DFT results

cubic indium sesquioxide, N replacing O, charge +3, spin 1, about C1 symmetry, nucleus: In with 5 O at 2.09 to 2.19 Å, 3.43 Å from the atom with the most spin / HSE06 (remark: the isotropic part lacks core polarization) / ¹¹⁵In isotropic hyperfine constant: -7.04 MHz / ¹¹⁵In anisotropic HF coupling A_aniso (A∥ = A_iso + 2A_aniso): 2.12 MHz
IGZO in P2/m, monoclinic, Zn antisite on the In site, Ga and Zn ordered in rows, charge +1, spin 1, on the In site with 6 O at a mean 2.19 Å, about Cs symmetry, nucleus: In with 6 O at 2.16 to 2.23 Å, 3.86 Å from the atom with the most spin, mean of 2 alike / HSE06 (remark: the isotropic part lacks core polarization) / ¹¹⁵In isotropic hyperfine constant: -26.3 MHz / ¹¹⁵In anisotropic HF coupling A_aniso (A∥ = A_iso + 2A_aniso): -0.30 MHz